DFT results

Within DFT-PBEsol, a two-dimensional (2D) nanosheet of Ba₃F₄I₄Sr is found to have a mean in-plane Young's modulus of the sheet of 40.36 N/m.

Sn substituting for Bi in a sheet of MnBi2Te4 (12.5% Sn) was studied in DFT (r2SCAN) (remark: doubtful), where its work function equals 5.0 eV.

Within DFT-PBE, GeNi₂SiTi₂ (Pmn2₁, #31) is found to have a density of states within about 0.4 eV of the Fermi level of 0.533 states/eV per atom.

Within PET-OMat-S (machine-learned potential), CoCuNi (Imm2, #44) is found to have a bulk modulus of 180 GPa.

CuPtSn₂ (Pnnm, #58) was studied in DFT-PBE, where its density of states within about 0.2 eV of the Fermi level equals 0.382 states/eV per atom.

Within r²SCAN+D3(BJ), Ga₂InN₆Sc₃ (R3, #146) is found to have an electron effective mass of 0.22 m_e.

AsO₆PbSb (P312, #149) was studied in r²SCAN+rVV10, where its formation energy equals -1.6 eV/atom.

Within PET-OMat-S (machine-learned potential), a Te-for-As substitution in AsFSr₂ (P4/mmm, #123) (-3% biaxial strain in the (001) plane (indexed on the ordered cell), 1 in 8) is found to have a substitution energy of -0.1 eV.

Within DFT (LDA), a neutral Mg-site vacancy in MgO₄Zn₃ (P3m1, #156) (32-atom supercell) (remark: doubtful: the moment doesn't fit the electron count, so bands are partly filled on this k-mesh) is found to have a net spin moment of the cell of 1.494 μB and a largest spin moment on one atom of 0.269 μB.

CdK₂O₃Zn (P2₁, #4) was studied in MACE-MPA-0 (machine-learned potential), where its shear modulus (Hill average) equals 23.77 GPa, its Young's modulus (Hill average) equals 62.15 GPa, its highest zone-centre vibration of the computed cell equals 517.6 cm⁻¹, its energy of mixing from K2Cd2O3 and K2Zn2O3 in the P21/c structure equals -1.738 meV/atom, its Poisson's ratio (Hill average) equals 0.308 and its longitudinal speed of sound in a polycrystal equals 4.550 km/s.

Sb substituting for Sn in VCo2Sn (Fm-3m) (1 in 8) was studied in DFT-PBEsol, where its density of states within about 0.4 eV of the Fermi level equals 1.087 states/eV per atom, its spin polarisation near the Fermi level equals 25.23 %, its net spin moment of the cell equals 24.52 μB and its largest spin moment on one atom equals 1.046 μB.

The (001) face of B1 BaSe (slab thickness = 13.1 Å) was studied in PBEsol+SOC, where its electron affinity equals 2.5 eV. Experiment gives BaSe (cubic, Fm-3m) an electron affinity of 0.95 eV (298 K).

A sheet of In3GaSe4 (Pm) (2 layers) was studied in PBE+D3(BJ), where its electron effective mass equals 0.15 m_e.

Within DFT-PBEsol, GeSi₃ (P4̄m2, #115) is found to have a highest zone-centre vibration of the computed cell of 486.9 cm⁻¹ and an energy of mixing from Ge and Si in the Fd-3m structure of 13.46 meV/atom.

Within PW91, SnSi3O8 (C2) is found to have a formation energy of -2.4 eV/atom.

Within WC, a neutral Sr vacancy (14-fold site) in Sr11In3Al4 (Fm-3m) (36-atom cell) is found to have a density of states within about 0.4 eV of the Fermi level of 0.676 states/eV per atom.

Within DFT (r2SCAN), the (100) face of AgAu₂Pt₃ (C2, #5) (slab thickness = 9.3 Å) is found to have a density of states within about 0.2 eV of the Fermi level of 0.731 states/eV per atom.

The (110) face of NTa₂ (I4₁/amd, #141) (slab thickness = 6.2 Å) was studied in DFT-PBEsol, where its surface energy equals 3.3 J/m2.

Within DFT-PBEsol, the (112̄0) face of Pb₃S₂Se₃Sn₂ (R3̄m, #166) (slab thickness = 4.3 Å) is found to have a calculated smallest direct gap of 1.391 eV.

Within PET-OMat-S (machine-learned potential), an Ag-for-Cd substitution in CdMg₃O₄ (Amm2, #38) (1 out of 4) is found to have a substitution energy of 2.6 eV.

Within DFT (LDA), a two-dimensional (2D) nanosheet of CdCl₂ (R3̄m, #166) (thickness of 2 layers) is found to have an ionization potential of 8.1 eV.

Within LAK, the (101̄1) face of BaCd₂P₂ (P3̄m1, #164) (slab thickness = 6.9 Å) (remark: doubtful: it includes the strain energy of another functional's geometry) is found to have a surface energy of 0.4 J/m2.

A neutral Te-on-Bi antisite in a sheet of BiSbTe₃ (20-atom supercell, elemental reference states) was studied in DFT (r2SCAN) (remark: doubtful: it includes the strain energy of another functional's geometry), where its formation energy equals 1.3 eV.

A two-dimensional (2D) nanosheet of Mo₅Se₇Te₃ (Cm, #8) (number of layers: 1) was studied in PBE+D3(BJ) (remark: doubtful), where its electron affinity equals 4.0 eV.